Calculated properties

gaseous Ni(PH3), name: (phosphine)nickel | binary-encounter-Bethe (BEB) theory on G0W0 levels//ωB97X-D3(BJ) (remark: not checked against measurements) | total ionisation cross section σ_ion for 50 eV electrons: 11.0 Å² | total ionisation cross section σ_ion for 70 eV electrons: 11.5 Å² | total ionisation cross section σ_ion for 100 eV electrons: 11.5 Å² | total ionisation cross section σ_ion for 200 eV electrons: 9.89 Å² | total ionisation cross section σ_ion for 500 eV electrons: 6.50 Å² | total ionisation cross section σ_ion for 1000 eV electrons: 4.17 Å²
amorphous indium gallium zinc oxide with an atomic ratio of In:Ga:Zn = 3:1:1, In atom (bonded to 5 O; 2.91 Å from the defect) at interstitial H (charge +1; as a hydroxyl; nearest metals In at 2.6 Å, Ga at 2.7 Å, In at 2.7 Å, In at 2.9 Å and In at 3.0 Å) | HSE06 on r2SCAN geometries (remark: such values missed their lab check, which had only other elements; a learned potential made the glass) | ¹¹⁵In quadrupolar coupling constant C_Q: -198 MHz
gaseous MoO2Cl(OH), name: chloro(hydroxo)dioxomolybdenum | binary-encounter-Bethe (BEB) theory on G0W0 levels//ωB97X-D3(BJ) (remark: not checked against measurements) | Maxwellian electron-impact ionization rate coefficient at T_e = 2 eV: 1.3e-16 m³/s | Maxwellian electron-impact ionization rate coefficient at T_e = 3 eV: 1.5e-15 m³/s | Maxwellian electron-impact ionization rate coefficient at T_e = 5 eV: 1.2e-14 m³/s | Maxwellian electron-impact ionization rate coefficient at T_e = 10 eV: 7.2e-14 m³/s
amorphous indium gallium zinc oxide with an atomic ratio of In:Ga:Zn = 4:1:1, H atom (neighbours In at 1.86 Å (which has 5 O), In at 1.90 Å (5 O); nearest O at 2.35 and 2.46 Å) at an O vacancy with one H 4.0 Å away (charge 0; as H on metal; the missing O was bonded to 3 In and 1 Ga; the metals nearest to the vacant site are In at 1.8 Å, In at 1.9 Å, In at 2.5 Å, In at 3.3 Å and In at 3.4 Å) | HSE06 on r2SCAN geometries (remark: not checked against measurements; a learned potential made the glass; it may ionize in a larger cell; this form is never the stable one in HSE06) | ¹H isotropic hyperfine coupling constant: 13.7 MHz | smallest-magnitude eigenvalue of the ¹H hyperfine matrix: 12.4 MHz | ¹H hyperfine interaction along the principal axis of second-strongest coupling: 13.0 MHz | A_max(¹H) (hyperfine principal value of largest magnitude): 15.5 MHz
interstitial H in amorphous In-Ti oxide (In:Ti = 5:1), Fermi level at the conduction band minimum, against ½H2 | HSE06 (relaxed in HSE06) (remark: a learned potential made the glass; the activation energy is too high, to judge by measurements on In-Ga-Zn oxides) | σ(E_f,min + E_m,LR) over samples, q = +1: 0.07 eV
H-covered Ge(111) with one adatom bound to each topmost Ge, etch step (*Ge)GeH3 + H2O(g) → *GeH + GeH3(OH)(g) (H2O breaking the last Ge-Ge back bond), periodic slab with a lateral area of 1.25 nm² | RPBE//r2SCAN+rVV10 (remark: not checked against measurements) | adsorption energy of the pre-reaction complex (negative if exothermic): 0.15 eV | E_rxn (non-interacting products minus non-interacting reactants): 0.33 eV | energy of the adsorbed products relative to the separated reactants: 0.50 eV | desorption energy of the gas-phase product: -0.17 eV
gaseous MoO2(NMe2), name: (dimethylamido)dioxomolybdenum | G0W0@ωB97X-D3(BJ)//ωB97X-D3(BJ) (remark: not checked against measurements) | binding energy of occupied level 19 counted down from the HOMO, degenerate levels counted once: 28.5 eV
TaB2 (space group P6/mmm), boron-site antimony (Sb_B) | optB86b-vdW on r2SCAN geometries (remark: not checked against measurements) | defect formation energy of dissolved Sb, chemical potentials fixed by bulk Sb and bulk B: 10.29 eV
zero-bias junction of w-Al0.86Sc0.14N(0001) with N-terminated TaN(111) on both sides, monodomain ordered-alloy ferroelectric (zigzag minority-cation chains) 8 cation layers thick, B1 TaN constrained to its in-plane lattice, abrupt interfaces | r2SCAN+rVV10 (remark: not checked against measurements; an electrode reconstructed) | zero-field out-of-plane polarisation of the structure at the film centre, referenced to the layered hexagonal structure: 122.7 μC cm⁻² | electric flux density at the center of the film: 122.6 μC cm⁻² | ε_zz at the film center (relative to bulk at the same in-plane lattice): -0.2 %
single Cr adatom on the Ag(100) surface | transition-state theory on PBEsol with r2SCAN+rVV10's prefactor (remark: the same calculation in r2SCAN+rVV10 missed its lab check on barriers; the prefactor is assumed, and may be tenfold off) | Γ_ex per path for adatom exchange with a surface atom at 25 °C: 24 s⁻¹ | Γ_ex per path for adatom exchange with a surface atom at 100 °C: 4200 s⁻¹ | Γ_ex per path for adatom exchange with a surface atom at 250 °C: 1.5e+06 s⁻¹ | Γ_ex per path for adatom exchange with a surface atom at 400 °C: 3.9e+07 s⁻¹
amorphous In-Ga-O with In:Ga = 3:1, O atom (bonded to 4 In; 2.97 Å from the defect) at interstitial H (charge +1; as a hydroxyl; nearest metals Ga at 2.2 Å, In at 2.6 Å, In at 2.6 Å, In at 2.7 Å and In at 2.7 Å) | HSE06 on r2SCAN geometries (remark: such values missed their lab check; a learned potential made the glass) | ¹⁷O quadrupole coupling constant (C_Q): 2.25 MHz
deposition of solid Ir from one IrH(PF3)4(g) and 4 N2O(g), releasing 4 POF3(g), 1/2 H2(g) and 4 N2(g) | ωB97M(2) with measured sublimation enthalpies (remark: the same calculation in ωB97M-V missed its lab check) | reaction enthalpy at 298 K: -12.29 eV
exchange reaction Pt(CH2CHCH2)2(g) + Ga(CH3)3(g) → Pt(CH2CHCH2)(CH3)(g) + Ga(CH2CHCH2)(CH3)2(g) | transition-state theory with Eckart tunneling on PBE0-D3(BJ)//ωB97X-D3(BJ) (remark: not checked against measurements; a lower saddle may exist) | log10 of the high-pressure-limit rate constant (cm³ molecule⁻¹ s⁻¹) at 100 °C: -24.8 | log10 of the high-pressure-limit rate constant (cm³ molecule⁻¹ s⁻¹) at 200 °C: -21.1 | log10 of the high-pressure-limit rate constant (cm³ molecule⁻¹ s⁻¹) at 300 °C: -19.5 | log10 of the high-pressure-limit rate constant (cm³ molecule⁻¹ s⁻¹) at 400 °C: -18.8
one Mg atom adsorbed on O-covered TiN(111) (1 ML O at the positions of the next N plane), unreacted with the surface | PBEsol (remark: the same calculation in r2SCAN+rVV10 missed its lab check; an idealized termination) | adatom adsorption energy vs. free atom, sign chosen so that positive means bound: 2.63 eV
reaction of PtF6 with HCl to form PtClF5 and HF in the gas phase | ωB97X-D3(BJ) | d(Pt–Cl) of the new bond in the first product: 2.23 Å | Mayer bond index for the Pt-Cl bond formed in the first product: 0.96 | net atomic charge of Pt in the first product by Hirshfeld partitioning: 0.91 e | distance between the newly bonded H and F atoms in the second product: 0.93 Å | second-product Mayer bond order for the newly created H–F bond: 0.97
Sc- and V-codoped o-ZrO2 (Pca2₁), Sc at 3.12% and V at 3.12% of the cation sublattice, stress-free, single Zr30ScVO64 special quasirandom structure, collective polarization reversal through the Pbcm intermediate with oxygen crossing the cation planes | LDA (remark: the same calculation in r2SCAN+rVV10 missed its lab check; real films switch at far lower fields) | E_c (intrinsic, max. path slope, forward): 13.3 MV/cm | intrinsic coercive field from the maximum slope of the switching path, backward: 13.4 MV/cm
amorphous Ga-Zn-O with Ga:Zn = 1:1, Zn atom (neighbours O at 1.92, 2.06 and 2.19 Å; H at 1.65 Å; nearest metal Ga at 2.68 Å; 1.65 Å from the defect) at an O vacancy with one H 2.8 Å away (charge -1; as H on metal; the missing O was bonded to 2 Ga and 1 Zn; the metals nearest to the vacant site are Ga at 1.5 Å, Zn at 1.9 Å, Ga at 2.1 Å, Zn at 3.3 Å and Ga at 3.4 Å) | r²SCAN (remark: not checked against measurements; a learned potential made the glass; metals trap two of the electrons; without the cell's charged background, about 0.2 eV higher per unit of positive charge; with the core hole its sign may differ) | Zn 1s BE shift (initial state only) vs. mean Zn BE of the defect-free film: 0.89 eV | defect-induced initial-state shift in the Zn 1s binding energy of the same atom: 0.34 eV
Mo2C (space group Pbcn), platinum diffusion via vacancies, substituting for Mo, with an Mo vacancy partner, cell setting a < c < b | PBEsol on r2SCAN geometries (remark: not checked against measurements; activation energies built on it missed their lab check) | migration barrier E_m (∥ [001]): 2.88 eV | upper bound on the migration barrier within the (010) plane: 2.89 eV | upper-bound activation energy for migration in three dimensions: 2.98 eV | highest saddle-point energy for solute jumps, relative to the most stable solute–vacancy pair: 2.20 eV
interstitial O near the interface of SiO2 on Si(001) (model 3), 0.1 Å into the Si from interface 1, bonded to 2 Si at charge 0, bonded to 2 Si at charge -2 | HSE06 (remark: one site in one model; one charge is only metastable; its rebonding leaves an atom further out short of a bond; this method missed its lab check) | ε(0/-1) − E_VBM, Si: 3.84 eV | (0/-1) charge transition level below the CBM of Si: -2.71 eV | Fermi level above the amorphous SiO2 VBM at which charge states 0 and -1 have equal formation energy: 7.27 eV | E_CBM(a-SiO2) − ε(0/-1): 0.21 eV | ε(0/-2) − E_VBM, Si: 2.46 eV | (0/-2) charge transition level below the CBM of Si: -1.33 eV
β-Si3N4, carbon-titanium pair (C_Si–Ti_Si), charge -2, atom: C with 3 N at 1.41 to 1.53 Å and 1 Ti at 2.19 Å, part of the defect | HSE06 ΔSCF on r2SCAN geometries (remark: such values missed their lab check; the ground state's spin is unsure) | C 1s core-level binding energy shift relative to substitutional C on the Si site in charge state 0: -4.15 eV
Ga vacancy near the HfO2/GaAs(110) interface, 3.3 Å from interface 2 on the GaAs side, lower GaAs (110) abutting HfO2, 4×As coordination | TASK (remark: one site in one model; the defect moves or rebonds away from this site; the same calculation in HSE06 missed its lab check) | Fermi level position above the GaAs VBM where the stable charge state changes between +1 and -2: 0.25 eV
amorphous indium gallium zinc oxide with an atomic ratio of In:Ga:Zn = 3:2:1, Ga atom (neighbours O at 1.82, 1.82 and 1.86 Å; H at 1.58 Å; nearest metal In at 2.90 Å; 1.58 Å from the defect) at an O vacancy holding two H (charge 0; as two H on metals; the missing O was bonded to 2 In and 1 Ga; nearest metals Ga at 2.0 Å, In at 2.0 Å, In at 2.2 Å, Ga at 3.2 Å and Ga at 3.4 Å) | HSE06 on r2SCAN geometries (remark: such values missed their lab check; a learned potential made the glass) | ⁷¹Ga quadrupolar coupling constant C_Q: -4.8 MHz | η_Q: 0.61
ZnO, zinc-site rhodium (Rh_Zn), lowest-energy configuration for each charge state | HSE06 (remark: not checked against measurements) | relaxation volume (charge state +2, electron reservoir at the VBM): 10.3 Å^3 | ΔV_rel (q = +2, E_F = E_C): 15.5 Å^3 | linear strain dependence of the formation energy under in-plane biaxial tension on (001), defect charge +2, Fermi level pinned at the valence band edge: -177 meV/% | dE_f/dε for uniaxial stress ∥ [100] (ε > 0 in tension, q = +2, E_F = E_VBM, min. over orientations): -89 meV/% | maximum strain derivative of the defect formation energy over orientations, uniaxial tension along [100], charge state +2, Fermi level at the VBM: -31 meV/%
NbN (space group Fm-3m), under equibiaxial tensile strain in the (110) plane, relaxed along the normal | r²SCAN (remark: in r2SCAN the structure is unstable, or nearly so, even before it's strained) | true stress averaged over the two in-plane directions at ε_biax = 0.8%: 3.78 GPa | true stress averaged over the two in-plane directions at ε_biax = 2%: 9.51 GPa | true stress averaged over the two in-plane directions at ε_biax = 4%: 17.8 GPa | true stress averaged over the two in-plane directions at ε_biax = 6%: 23.7 GPa | true stress averaged over the two in-plane directions at ε_biax = 7%: 25.8 GPa | true stress averaged over the two in-plane directions at ε_biax = 7.5%: 26.2 GPa